[B3LYP-D4/C-PCM with no outer waters] [TiCl(OH)(H2O)4]2+ cation in aqueous media, octahedral, singlet: O–H distance for the bond involving the most positive hydrogen atom = 0.974 Å, zero-point energy correction = 297.1 kJ mol⁻¹, titanium coordination number (CN) = 6
[r²SCAN+rVV10] perovskite SrHfO3, (001) film at +1% biaxial strain, space group Pnma (remark: not checked against measurements): average bond length at the Sr sites = 2.707 Å, shortest Sr bond length = 2.529 Å, effective co-ordination number of strontium = 8.3, largest Sr displacement magnitude u_max from ideal positions = 0.14 Å, average bond length at the Hf sites = 2.085 Å, shortest Hf bond length = 2.069 Å
[scalar-relativistic LDA] Cl–Os pair (neutral atoms, isolated), lowest electronic state found, relative to the separate atoms (remark: not checked against measurements): pair interaction energy at an interatomic distance of 0.7 Å = 569.1 eV, pair interaction energy at an interatomic distance of 0.8 Å = 342.5 eV, pair interaction energy at an interatomic distance of 0.9 Å = 207.5 eV
[r²SCAN+rVV10] Ga/Ta co-doped tetragonal ZrO2 (P42/nmc) with 3.12% Ga and 3.12% Ta on the cation sites, stress-free, one quasi-random Zr30GaTaO64 cell (remark: this method missed its lab check): energy relative to the polar orthorhombic Pca2_1 phase = 11.7 meV per formula unit